DFT results

Q: What does HSE06 give for a La substitutional on Sr in SrAu2O4 (I41/a, tetragonal) (remark: further charges may be stable)?
A: The (+/0) CTL above the VBM is 2.77 eV and the (+/0) CTL below the CBM is 0.49 eV.

Q: What does r²SCAN give for the Sr8Cu3In4N5(011) surface (Immm, orthorhombic) (outermost layer Sr, subsurface In)?
A: The specific surface energy is 0.7 J m-2.